Compound; Symmetry; Functional; Remark; Result
MgMn₂Ni₄Sn; P4/mmm; r²SCAN; -; total magnetic moment per atom 1.23 μB/atom
PrZr₃F₁₅; R3m; GGA-PBE; 4f moments left out; total magnetic moment per atom 0.00 μB/atom
KRh₂GeP; Pnma; r2SCAN+rVV10; -; total magnetic moment per atom 0.00 μB/atom
Hf₃Te₂S₂Cl₄; P2; HSEsol; -; calculated band-gap energy 0.69 eV